Simulation summary

K2SnI4 (C2/m) by r2SCAN -> atomic volume 49 Å³ per atom
PdPtAuH (I4mm) by r2SCAN+rVV10 -> net magnetic moment μ 0.0 μ_B/atom
hexagonal Li<sub>3</sub>BO<sub>3</sub> (#176) by r2SCAN+rVV10 -> ε(0) 4; vs expt.: Li3BO3 (P21/c): static permittivity = 5 (ceramic, microwave frequency)
Cs2PbGeCl6 (R3) by r2SCAN -> density 3.76 g/cm³, formation energy ΔE<sub>cp</sub> relative to the most competing phases 24 meV/atom, cohesive energy E<sub>c</sub> 3.22 eV atom⁻¹
orthorhombic Na<sub>4</sub>SnSb<sub>3</sub> (#25) by r2SCAN+rVV10 -> density 4.60 g/cm³, formation energy ΔE<sub>cp</sub> relative to the most competing phases 40 meV/atom, cohesive energy E<sub>c</sub> 2.44 eV atom⁻¹, D(E<sub>F</sub>) 0.16 per eV per atom
cristobalite-type PON (#24) by HSE06 -> calculated E<sub>g</sub>^dir 7.28 eV
tetragonal ReZn<sub>4</sub> (#87) by PBEsol -> density 10.76 g/cm³, D(E<sub>F</sub>) 0.73 per eV per atom
trigonal PtAuInSn (#156) by r2SCAN -> atomic volume 21 Å³ per atom